DFT results

## single Cl_Si defect 4.4 Å beneath the Si-terminated t-MoSi2(112) surface
r²SCAN+rVV10 on rescaled rev-vdW-DF2 geometries results
remark: the same calculation in rev-vdW-DF2 missed its lab check on pure metals
Cl-for-Si substitutional energy with μ(Cl) = E(HCl, gas) − ½E(H2, gas) and μ(Si) = E(solid Si) per atom: 4.04 eV